Calculations on the carbon-boron pair (C_i–B_Si) in diamond cubic Si in Fd-3m (charge 0, spin 1/2, about C2v symmetry, nucleus: Si with 1 C at 1.87 Å and 3 Si at 2.34 to 2.44 Å, 1.87 Å from the atom with the most spin, mean of 2 alike) with PBEsol on HSE06 geometries (remark: the isotropic part lacks core polarization) yield an isotropic ²⁹Si hyperfine parameter A_iso of 16.2 MHz and an axial spin-dipolar term b of the ²⁹Si A-tensor (A∥ = a_iso + 2b) of 0.09 MHz.
With DFT-HSE06, we obtain for a silicon–oxygen divacancy (VSi–VO) in Si2N2O in Cmc2_1 (charge 0, spin 1, about C1 symmetry, nucleus: Si with 1 O at 1.62 Å and 3 N at 1.70 to 1.74 Å, 3.4 Å from the atom with the most spin) (remark: the ground state is unsure; the isotropic part lacks core polarization) an isotropic ²⁹Si hyperfine parameter A_iso of 16.7 MHz and an axial spin-dipolar term b of the ²⁹Si A-tensor (A∥ = a_iso + 2b) of -0.88 MHz.
Calculations on the carbon-carbon pair (CSi–CSi) in beta-Si3N4 in P6_3/m (charge -1, spin 1/2, about C1 symmetry, nucleus: Si with 4 N at 1.63 to 1.80 Å, 2.98 Å from the atom with the most spin) with PBEsol on HSE06 geometries (remark: this charge is never the stable one; the isotropic part lacks core polarization) yield an isotropic ²⁹Si hyperfine parameter A_iso of -52.8 MHz and an axial spin-dipolar term b of the ²⁹Si A-tensor (A∥ = a_iso + 2b) of -2.55 MHz.
Calculations on a boron-for-carbon substitution (BC) in 4H-SiC (4H polytype, charge 0, spin 1/2, on the quasi-cubic site of C, about C1 symmetry, nucleus: Si with 4 C at 1.88 to 1.90 Å, 4.77 Å from the atom with the most spin, mean of 2 alike) with DD-PBE0 on HSE06 geometries (remark: rough, as it's sensitive to the k-mesh; the isotropic part lacks core polarization) yield an isotropic ²⁹Si hyperfine parameter A_iso of 6.96 MHz and an axial spin-dipolar term b of the ²⁹Si A-tensor (A∥ = a_iso + 2b) of -3.33 MHz.
Calculations on the copper-aluminum pair (Cu_i–Al_Si) in alpha-quartz SiO2 (charge +1, spin 1/2, about C1 symmetry, nucleus: Si with 4 O at 1.59 to 1.64 Å, 2.8 Å from the atom with the most spin) with r2SCAN on HSE06 geometries (remark: the isotropic part lacks core polarization) yield an isotropic ²⁹Si hyperfine parameter A_iso of 4.49 MHz and an axial spin-dipolar term b of the ²⁹Si A-tensor (A∥ = a_iso + 2b) of 0.56 MHz.
With DD-PBE0 on HSE06 geometries, we obtain for a vacancy of Si next to interstitial H in zinc-blende SiGe in F-43m (an ordered alloy, charge 0, spin 1/2, about Cs symmetry, nucleus: Si with 4 Ge at 2.40 to 2.41 Å, 6.08 Å from the atom with the most spin, mean of 2 alike) (remark: the isotropic part lacks core polarization) an isotropic ²⁹Si hyperfine parameter A_iso of -12.1 MHz and an axial spin-dipolar term b of the ²⁹Si A-tensor (A∥ = a_iso + 2b) of -2.46 MHz.